First-principles data

When a Cl atom (in a molecule with no bond to the surface; bonded to Hf; accepting 2 H bonds from O) of intact adsorbed HfCp2Cl2 on a-SiO2 with OH coverage of 4.1 nm⁻² (adsorbed at a surface density of 0.69 × 10¹⁴ per cm²) is calculated with r2SCAN+rVV10 (remark: one small patch, and a learned potential made the glass; the surface is metastable, as it has a lower form), the chlorine–hafnium bond length is 2.47 Å, the shortest H-bond length H···A (accepted from O) is 2.19 Å and the height along the surface normal, measured from the adsorbate-free slab's topmost heavy atom is -0.7 Å.
When an O–O defect pair (O_{i}–O_{i}) in beta-gallium oxide (charge -1, spin 1/2, about Ci symmetry, nucleus: Ga with 6 O at 1.93 to 2.13 Å, 2.6 Å from the atom with the most spin, mean of 2 alike) is calculated with r2SCAN on HSE06 geometries (remark: this charge is never the stable one; the isotropic part lacks core polarization; in a test radical the isotropic part was over 25% off the all-electron value), the isotropic hyperfine parameter a(⁶⁹Ga) is -5.06 MHz and the anisotropic part (A∥ − a_iso)/2 of the ⁶⁹Ga hyperfine interaction is 0.85 MHz.
When B on O's site in rutile GeO2 (P42/mnm) is calculated with HSE, the nearest-neighbour distance d_NN of B (neighbour: O), charge +5 is 1.46 Å, the displacement of B from the lattice site in charge state +5 is 1.74 Å, the nearest-neighbour distance d_NN of B (neighbour: O), charge +3 is 1.45 Å, the displacement of B from the lattice site in charge state +3 is 1.94 Å, the nearest-neighbour distance d_NN of B (neighbour: O), charge +2 is 1.45 Å and the displacement of B from the lattice site in charge state +2 is 1.94 Å.
When Al in place of one Si atom in the top plane of the Si-terminated hexagonal MoSi2(10-11) surface is calculated with rev-vdW-DF2 (remark: this method missed its lab check on pure metals), the reaction energy ΔE for host + Al(s) → Al-substituted host + Si(s) is 0.13 eV and the solute segregation energy (zero at the corresponding site 4.5 Å deep, negative where this site is more stable) is 0.06 eV.